We ran B3LYP-D4/C-PCM with 12 explicit outer waters on [AsO3(HO2)]2− in water (tetrahedral, singlet, ligand bound by 1 O, protonated at O; ligand, in any protonation state: peroxide) and found that its mean bond length from As to the ligand's O is 1.837 Å, its mean bond length from As to oxo is 1.683 Å, its number of hydrogen bonds donated to the outer waters is 1 and its number of hydrogen bonds accepted from the outer waters is 9.